A surface Ru atom (bonded to O and 9 Ru, and to Cl of the adsorbate; 1.1 Å below the adsorbate-free surface's top heavy atom; one of 4 alike) beside reacted SiCl4 (split into Cl2Si (on O and Ru) and 2 × Cl (on Ru)) on Ru(0001), with a quarter layer of O in hcp hollows (2×2) (coverage 0.99 per nm²) was studied in r2SCAN+rVV10 (remark: other products may be lower), where its d(Ru–O) equals 2.03 Å, its length of the shortest ruthenium–ruthenium bond equals 2.59 Å, its largest bond length d(Ru–Ru) equals 2.84 Å and its d(Ru–Cl_ads) equals 2.47 Å.